Calculated properties

We ran HSE12s on orthorhombic magnesium lanthanum nitride MgLa₃N [Pmmm] (ε_biax = -2% in the (010) plane) and found that its atomic volume is 28 Å³/atom.

When C4H12CuN2O4 [P21/c] (at 2 GPa) is calculated with PBEsol+D3(BJ), the hole effective mass (harmonic mean over directions) is 4.844 mₑ and the largest atomic spin magnetic moment is 0.556 μB.

When tetragonal intermetallic WCu₈ [I4/mmm] (same cell size and shape as WIr₈) is calculated with vdW-DF-C09, the electronic DOS in a window of about ±0.2 eV centered on the Fermi energy is 0.718 states/eV per atom.

We ran DFT (LDA) on trigonal Ir₇Ge₂Si₂ [P3m1] (remark: doubtful: it includes the strain energy of another functional's geometry) and found that its formation enthalpy is -0.1 eV atom⁻¹.